Calculated properties

With PBEsol+DMFT, we obtain for trigonal Mo2FeKO8 [P-3m1] a largest lasting magnetic moment of any d shell in the paramagnetic regime of 4.642 μB and a largest instantaneous d-shell moment m_inst of 4.678 μB.
With HSE12s, we obtain for a neutral calcium self-interstitial in tetragonal AlZn7Ca2 [P-4m2] (30-atom host supercell) a density of states within about 0.4 eV of the Fermi energy of 0.352 states/eV per atom.
With PET-MAD-S 1.6 (machine-learned potential), we obtain for the (010) surface of Cs2ZnSi [Cmcm] (15.5 Å film) a specific surface energy of 0.35 J/m².
Calculations on the (110) surface of Co5CuGa4 [P4/mmm] (8.0 Å film) with HSE06 hybrid DFT yield a density of states within about 0.2 eV of the Fermi energy of 0.171 states/eV per atom, an electron spin polarization in an energy window around EF of 46.57 % and a maximum spin magnetic moment on a single atom of 1.933 μB.